HISS gives Ag$_{2}$GeHgS$_{3}$Te in Cm a computed energy band gap of 1.2 eV.
rSCAN gives UN2 in Fm-3m (remark: doubtful: it includes the strain energy of another functional's geometry) a formation energy of -1.6 eV/atom.
TASK predicts that CaMg$_{3}$Sr$_{2}$(110) surface in P4/mmm (11.5 Å film) has a density of electronic states g(E) within roughly 0.2 eV on either side of the Fermi level of 0.726 states/eV per atom.
r2SCAN predicts that Co$_{2}$GaGe$_{2}$ in P$\bar{3}$m1 has a density of electronic states g(E) within roughly 0.2 eV on either side of the Fermi level of 0.330 states/eV per atom.
r2SCAN+D3(BJ) gives Ge$_{2}$N$_{4}$Si in R3m (remark: doubtful: it includes the strain energy of another functional's geometry) a formation energy of -0.4 eV/atom.
PET-OMat-S (machine-learned potential) predicts that an Al$_{\mathrm{Ge}}$ center (site 1 of 2) in As$_{3}$CuGe$_{2}$ in Cc (1 in 12) has a substitution energy E$_{sub}$ of -0.7 eV.
r2SCAN+D3(BJ) gives NiPt$_{3}$Se$_{8}$ in R$\bar{3}$m a density of electronic states g(E) within roughly 0.4 eV on either side of the Fermi level of 0.192 states/eV per atom.
GAM predicts that an atomically thin sheet of AlGaSe$_{3}$ in C2/m (1 layer) (remark: doubtful: it includes the strain energy of another functional's geometry) has a formation energy of -0.3 eV/atom.
r2SCAN predicts that Cd substituting for Zn in Sr3ZnPtO6 in R-3c (1 in 4) has a unit cell dimension a of 9.613 Å, a unit cell dimension c of 11.36 Å, an average nearest-neighbor distance at the 6-coordinate dopant site of 2.319 Å and a volume change per atom of 1.240 %.
HSE12s gives a neutral Mg vacancy (next to 1 Hf, 5 Mg and 8 Ni) in Mg3HfNi4 in P4/mmm (32-atom cell) a density of electronic states g(E) within roughly 0.4 eV on either side of the Fermi level of 0.461 states/eV per atom.
MS-B86bl predicts that a (10$\bar{1}$0) surface slab of AuSbYb (about 8 Å thick) has a density of electronic states g(E) within roughly 0.2 eV on either side of the Fermi level of 0.144 states/eV per atom.
HSE06 gives the (110) surface of MnRu2As in Fm-3m (6.3 Å film) a density of electronic states g(E) within roughly 0.2 eV on either side of the Fermi level of 0.377 states/eV per atom, a spin polarization ratio near the Fermi energy of 14.31 % and a max. atomic spin moment m$_{s}$ of 4.217 Bohr magnetons.
HSE06+D3(BJ) predicts that a neutral S interstitial in TaMo3SSe7 in P3m1 (36-atom cell, from the pure elements) (remark: doubtful: it includes the strain energy of another functional's geometry) has an E$_{form}$ of 1.0 eV.
MS1 gives half-Heusler TiCoAs in F-43m an atomic volume of 14 Å3/atom.
LDA gives a S$_{\mathrm{O}}$ center (site 2 of 2) in B$_{2}$K$_{3}$O$_{6}$Y in Pnnm (1 in 24) (remark: doubtful: it includes the strain energy of another functional's geometry) a substitution energy E$_{sub}$ of 3.7 eV.
r2SCAN+SOC gives AlMgY(10$\bar{1}$0) surface in P6$_{3}$/mmc (13.1 Å film) (remark: doubtful: it includes the strain energy of another functional's geometry) a surface energy γ of 1.5 J m⁻².